First-principles data

Calculations on 8 µm of 2H-GaN, doped to 4e15 cm⁻³ with VASP (PBE) yield a VBD of 1200 V, a decimal logarithm of the current density due to tunnelling at breakdown of -2.69 A/cm² and an impact ionisation threshold for holes of 3.05 eV. Calculations on 10 um 3C-SiC with 3.5E15/cm3 doping with Quantum ESPRESSO (PBE) yield a VBD of 658 V, a peak electric field at breakdown of 0.964 MV/cm and a field strength for an electron impact ionisation rate of 10⁴ per cm of 1.01 MV/cm.